Calculated properties

Within HSE06, a neutral Ir-on-Hf antisite in HfIr3B4 in P63/m (32-atom cell, from the pure elements) (remark: doubtful: it includes the strain energy of another functional's geometry) is found to have a formation energy of 4.34 eV. The (11-20) surface of CaIn2Ge2 in P-3m1 (8.9 Å film) was studied in r2SCAN, where its density of electronic states g(E) within roughly 0.2 eV on either side of the Fermi level equals 0.051 states/eV per atom. Within PBEsol, a ZrIrP(1 0 0) slab in Pnma, No. 62 (9.7 Å thick layer) is found to have an E_vac − E_F of 4.59 eV. a Na₂LiCoH₆(11-20) slab in P-3m1, No. 164 (7.5 Å thick layer) was studied in PBEsol, where its electron affinity (EA) equals 2.94 eV. Within r2SCAN, a Sc₃Sb₂S(11-20) slab in P-3m1, No. 164 (7.8 Å thick layer) is found to have an E_vac − E_F of 3.94 eV. Within SOGGA, a neutral Se vacancy (site 2 of 4) in ordered Hf₀.₇₅Zr₀.₂₅S₀.₅Se₁.₅ in Cm, No. 8 (36 atoms per supercell, pure elements as reference) (remark: doubtful: it includes the strain energy of another functional's geometry) is found to have a formation energy of 2.82 eV. Within LAK, a neutral Ar interstitial defect in CaCu5-type SrPt₅ (36-atom host supercell, Sr-rich regime) (remark: doubtful: it includes the strain energy of another functional's geometry) is found to have a formation energy of 4.26 eV. a ZrMo₂SiC₄(11-20) slab in P3m1, No. 156 (6.8 Å thick layer) was studied in r2SCAN, where its surface energy per unit area equals 2.10 J m-2. Co substituting for Ge (6-fold site) in titanite-type CaGe₂O₅ in C2/c, No. 15 (1 out of 8) was studied in BEEF-vdW, where its calculated occupied-unoccupied gap equals 0.541 eV. Ga substituting for Sn in Au₄In₂SnSb in I4/mmm, No. 139 (1 out of 4) was studied in SOGGA (remark: doubtful), where its density of electronic states g(E) within roughly 0.4 eV on either side of the Fermi level equals 0.380 states/eV per atom. Within r2SCAN, a neutral F vacancy in MnF2 in Pbcn (24-atom cell) is found to have a net spin magnetization integrated over the cell of 1 μ_B and a largest single-site spin moment (m_max) of 4.458 μ_B. Within PBEsol, In substituting for Mg in MgLaNi2As2 in C2/m (1 in 4) is found to have a substitution energy of 1.29 eV. Within PBEsol, the (010) surface of La4N2O3 in C2/m (5.5 Å film) is found to have a surface energy per unit area of 1.20 J m-2. Within MS1, a neutral Mg vacancy (site 1 of 3) in ordered Mg₁.₅Cd₀.₅SnO₃ in Pm, No. 6 (24 atoms per supercell, pure elements as reference) (remark: doubtful: it includes the strain energy of another functional's geometry) is found to have a formation energy of 3.38 eV. Within HISS, Mn substituting for Co in CoSnF6 in R-3 (1 in 4) is found to have a calculated largest energy gap near the Fermi level of 4.964 eV, a calculated occupied-unoccupied gap of 4.964 eV, a net spin magnetization integrated over the cell of 14 μ_B and a largest single-site spin moment (m_max) of 4.466 μ_B. Within r2SCAN, Fe substituting for Mn in TiMoMn₄ in F-43m, No. 216 (1 out of 16) is found to have a density of electronic states g(E) within roughly 0.4 eV on either side of the Fermi level of 1.341 states/eV per atom. The (010) surface of NiAs-type IrSn in P63/mmc (10.3 Å film) was studied in SOGGA, where its calculated bandgap energy equals 0.00 eV. a TaRu₃Al₂(1 1 0) slab in P4/mmm, No. 123 (4.3 Å thick layer) was studied in PBEsol, where its surface energy per unit area equals 2.67 J m-2. Within r2SCAN, a sheet of ZrTi3Se8 is found to have an a of 7.257 angstrom and a thickness d from the bottommost to the topmost atom of 3.080 angstrom. Within HSE06, As substituting for Se in ordered CaSe₀.₅Te₀.₅ in P4/mmm, No. 123 (25% As-doped) (remark: doubtful: differences from other cells or methods may come from unequal k-meshes, smearings or other settings) is found to have a largest single-site spin moment (m_max) of 0.327 μ_B. a Ca₂Cr₃O₈(1 1 0) slab in C2/m, No. 12 (10.2 Å thick layer) was studied in PBEsol, where its density of electronic states g(E) within roughly 0.2 eV on either side of the Fermi level equals 0.432 states/eV per atom, its spin polarisation of the electronic states near the Fermi level equals 100 % and its largest single-site spin moment (m_max) equals 2.009 μ_B. Within r2SCAN-L, BaAg₂SiS₂Te₂ in C2, No. 5 (remark: doubtful: it includes the strain energy of another functional's geometry) is found to have a formation enthalpy of -0.80 eV/atom. Within PBEsol, an AuZn₅(10-10) slab in P-62m, No. 189 (4.1 Å thick layer) is found to have a calculated bandgap energy of 0.00 eV. Within PBEsol, Ca₆Zn₅Ga in Cmmm, No. 65 is found to have a bulk modulus of 38 GPa.